DFT results

monoclinic (P21/c) ZrO2 with Ga on 6.25% of the cation sites and compensating vacancies on 1.56% of the O sites, clamped to the polar phase's (001) plane at -2% biaxial strain, in its own lowest orientation, one quasi-random Zr30Ga2O63 cell / r2SCAN (remark: not checked against measurements) / shortest pseudocubic lattice parameter 4.960 angstrom / intermediate pseudocubic lattice constant 5.175 angstrom / largest pseudocubic lattice parameter 5.396 angstrom
methylated a-SiO2 (SiOCH model) with 2.8 Si-CH3 and 1.4 OH per nm², reaction PH2(tBu) → C4H10P* + H* (by P-H scission, with the H going to the surface's O, opening one of the surface's Si-O bonds; PH2(tBu) = (tert-butyl)phosphine), slab cell with a surface area of 1.45 nm² / optB88-vdW//r2SCAN+rVV10 (remark: not checked against measurements; one patch of a glass that a learned potential made; the slab may have a lower form) / reaction energy to the adsorbed products, relative to the separated reactants 1.40 eV
aqueous [Nb(C6H5O7)(OH)3]⁻, distorted octahedral, singlet, ligand bound by 1 alcohol O and 2 carboxyl O, protonated at carboxyl O; ligand, in any protonation state: citrate / ωB97M-V/SMD//B3LYP-D4 with no outer waters / HOMO energy -10.091 eV / LUMO eigenvalue (state may have diffuse character) 0.353 eV / implicit solvation energy -256.9 kJ mol⁻¹ / dipole moment μ about the centre of mass 8.66 D
gaseous HfHCl3, name: trichlorohydridohafnium / binary-encounter-Bethe (BEB) theory on Hartree-Fock orbitals with an ωB97M-V threshold (remark: not checked against measurements; Hartree-Fock's electronic state may differ from DFT's) / total cross section for ionization by electron impact at 12 eV 0.0272 Å² / total cross section for ionization by electron impact at 15 eV 1.14 Å² / total cross section for ionization by electron impact at 20 eV 4.61 Å² / total cross section for ionization by electron impact at 30 eV 8.91 Å² / total cross section for ionization by electron impact at 50 eV 12.2 Å² / total cross section for ionization by electron impact at 70 eV 12.9 Å²
BN(C(CH3)(NCH3))(CH3)_ad → Me-amd_ad + B_ad at the nickel (111) surface, Me-amd: N,N'-dimethylacetamidinate / RPBE//rev-vdW-DF2 / activation barrier relative to the adsorbed reactant 2.06 eV
polar Pca2₁ phase of Hf0.5Zr0.5O2 with 6.25 cat.% Ti, +1% biaxial strain relative to the polar phase's (001) plane, lowest-energy orientation for this phase, one Hf15Zr15Ti2O64 SQS cell / PBEsol (remark: not checked against measurements) / shortest pseudocubic lattice parameter 4.992 angstrom / intermediate pseudocubic lattice constant 5.064 angstrom / largest pseudocubic lattice parameter 5.286 angstrom
gas-phase reaction Nb(NEt2)5 → Nb(NHEt)(NEt2)4 + C2H4 / transition-state theory on r2SCAN-D4//PBE0-D3(BJ) (remark: not checked against measurements) / decadic logarithm of k∞ in s⁻¹ at a temperature of 200 °C -15.0 / decadic logarithm of k∞ in s⁻¹ at a temperature of 300 °C -10.0 / decadic logarithm of k∞ in s⁻¹ at a temperature of 400 °C -6.5
freestanding (001)-oriented tetragonal HfO2 (P42/nmc) thin film with a thickness of 6 cation layers, clean surfaces, biaxial strain ε = +1.5%, indices of the 3.6 × 3.6 × 5.2 Å bulk cell / HSE06 on r2SCAN+rVV10 geometries (remark: this method missed its lab check; it may have no barrier to the lower form; only metastable; the k-mesh can miss a band edge) / bulk-referenced ionization potential (average of the two surfaces) 8.75 eV